First-principles data

Q: What does r2SCAN+rVV10 give for IrCa3 (#63)?
A: The exfoliation energy (E_exf) is 56.3 meV Å⁻², the E_exfol/atom is 267 meV per atom, the single-layer electronic density of states at the Fermi energy is 0.47 per eV per atom, the work function of the layer is 3.04 eV and the single-layer thickness (outermost atoms, center to center) is 4.11 Å.

Task: estimate the r2SCAN+rVV10 result for AmS2I2 (#2).
Answer: exfoliation energy (E_exf) 13.2 meV Å⁻², E_exfol/atom 64 meV per atom, work function of the layer 6.13 eV and M_tot (monolayer) 5 μB per formula unit

Q: What does r2SCAN+rVV10 give for C24H30CdN4O10S2 (#5)?
A: The exfoliation energy (E_exf) is 12.9 meV Å⁻², the E_exfol/atom is 9 meV per atom, the ionization potential (IP) of the isolated layer is 6.41 eV, the χ (monolayer) is 2.09 eV and the single-layer thickness (outermost atoms, center to center) is 14.53 Å.

Task: estimate the r2SCAN+rVV10 result for TiHfTe4 (#10).
Answer: exfoliation energy (E_exf) 21.4 meV Å⁻², E_exfol/atom 93 meV per atom, single-layer electronic density of states at the Fermi energy 0.34 per eV per atom, work function of the layer 4.93 eV and single-layer thickness (outermost atoms, center to center) 3.50 Å

Task: estimate the r2SCAN+U+rVV10 result for Mn2NiO6 (#12).
Answer: exfoliation energy (E_exf) 21.7 meV Å⁻², E_exfol/atom 50 meV per atom, ionization potential (IP) of the isolated layer 8.93 eV and χ (monolayer) 6.81 eV

Task: estimate the r2SCAN+rVV10 result for CdPb2O2Br2 (#12).
Answer: exfoliation energy (E_exf) 22.4 meV Å⁻², E_exfol/atom 77 meV per atom, ionization potential (IP) of the isolated layer 6.12 eV and χ (monolayer) 2.70 eV

Q: What does r2SCAN+rVV10 give for RhTaS4 (#31)?
A: The exfoliation energy (E_exf) is 21.1 meV Å⁻², the E_exfol/atom is 69 meV per atom and the ionization potential (IP) of the isolated layer is 6.18 eV.

Q: What does r2SCAN+rVV10 give for Bi2Te3 (#166)?
A: The exfoliation energy (E_exf) is 18.8 meV Å⁻², the E_exfol/atom is 63 meV per atom and the ionization potential (IP) of the isolated layer is 5.63 eV.

Q: What does r2SCAN+rVV10 give for ZrScTe4 (#10)?
A: The exfoliation energy (E_exf) is 23.0 meV Å⁻², the E_exfol/atom is 106 meV per atom, the single-layer electronic density of states at the Fermi energy is 0.30 per eV per atom, the work function of the layer is 5.80 eV and the single-layer thickness (outermost atoms, center to center) is 3.63 Å.

Task: estimate the r2SCAN+U+rVV10 result for Fe7Sb10O18Br8 (#2).
Answer: exfoliation energy (E_exf) 18.8 meV Å⁻², E_exfol/atom 46 meV per atom and ionization potential (IP) of the isolated layer 5.56 eV

Task: estimate the r2SCAN+rVV10 result for Bi2Ge2S5 (#164).
Answer: exfoliation energy (E_exf) 17.5 meV Å⁻², E_exfol/atom 26 meV per atom and ionization potential (IP) of the isolated layer 5.92 eV

Q: What does r2SCAN+rVV10 give for GeVTe4 (Cmc21)?
A: The exfoliation energy (E_exf) is 21.9 meV Å⁻², the E_exfol/atom is 77 meV per atom, the ionization potential (IP) of the isolated layer is 4.79 eV and the χ (monolayer) is 4.19 eV.

Task: estimate the r2SCAN+rVV10 result for TaFeTe2 (#14).
Answer: exfoliation energy (E_exf) 23.0 meV Å⁻², E_exfol/atom 73 meV per atom, E_exf (lower-energy stacking) 23.3 meV Å⁻², single-layer electronic density of states at the Fermi energy 0.23 per eV per atom and single-layer band overlap 0.10 eV

Q: What does r2SCAN+rVV10 give for MnS2 (#11)?
A: The exfoliation energy (E_exf) is 19.1 meV Å⁻², the E_exfol/atom is 61 meV per atom, the E_exf (lower-energy stacking) is 19.5 meV Å⁻², the ionization potential (IP) of the isolated layer is 5.95 eV and the χ (monolayer) is 5.32 eV.

Q: What does r2SCAN+rVV10 give for MnAgP2Se6 (#5)?
A: The exfoliation energy (E_exf) is 17.5 meV Å⁻², the E_exfol/atom is 61 meV per atom, the work function of the layer is 5.50 eV and the M_tot (monolayer) is 4 μB per formula unit.

Task: estimate the r2SCAN+rVV10 result for PtVTe5 (Cmcm).
Answer: exfoliation energy (E_exf) 23.2 meV Å⁻², E_exfol/atom 95 meV per atom, single-layer electronic density of states at the Fermi energy 0.36 per eV per atom, work function of the layer 4.97 eV and M_tot (monolayer) 0.37 μB per formula unit

Task: estimate the r2SCAN+rVV10 result for SnTiS4 (#10).
Answer: exfoliation energy (E_exf) 17.8 meV Å⁻², E_exfol/atom 65 meV per atom and ionization potential (IP) of the isolated layer 6.73 eV

Task: estimate the r2SCAN+rVV10 result for PaSe2S (#11).
Answer: exfoliation energy (E_exf) 22.1 meV Å⁻², E_exfol/atom 59 meV per atom, single-layer electronic density of states at the Fermi energy 0.65 per eV per atom, work function of the layer 5.24 eV and M_tot (monolayer) 0.27 μB per formula unit

Q: What does r2SCAN+rVV10 give for ThI3Cl (C2/m)?
A: The exfoliation energy (E_exf) is 9.4 meV Å⁻², the E_exfol/atom is 52 meV per atom and the ionization potential (IP) of the isolated layer is 6.69 eV.

Task: estimate the r2SCAN+rVV10 result for RaB2H6 (R3m).
Answer: exfoliation energy (E_exf) 15.8 meV Å⁻², E_exfol/atom 39 meV per atom, ionization potential (IP) of the isolated layer 6.45 eV and χ (monolayer) 1.73 eV

Q: What does r2SCAN+rVV10 give for PdTeS (#156)?
A: The exfoliation energy (E_exf) is 46.9 meV Å⁻², the E_exfol/atom is 198 meV per atom, the ΔV_vac across the monolayer is 1.57 eV and the single-layer thickness (outermost atoms, center to center) is 2.66 Å.

Q: What does r2SCAN+U+rVV10 give for LiTi2I6 (P-1)?
A: The exfoliation energy (E_exf) is 12.5 meV Å⁻², the E_exfol/atom is 62 meV per atom and the E_exf (lower-energy stacking) is 13.0 meV Å⁻².

Q: What does r2SCAN+rVV10 give for NiBa (#166)?
A: The exfoliation energy (E_exf) is 38.8 meV Å⁻², the E_exfol/atom is 147 meV per atom, the single-layer electronic density of states at the Fermi energy is 0.52 per eV per atom, the work function of the layer is 2.76 eV and the M_tot (monolayer) is 0.71 μB per formula unit.

Task: estimate the r2SCAN+rVV10 result for RuMnSe2 (#115).
Answer: exfoliation energy (E_exf) 25.2 meV Å⁻², E_exfol/atom 92 meV per atom, single-layer electronic density of states at the Fermi energy 0.38 per eV per atom, work function of the layer 4.47 eV and M_tot (monolayer) 1.97 μB per formula unit